DFT results

We ran r²SCAN on Ce3N2Te2 [C2/m] and found that its magnetic moment is 0.29 μB per atom.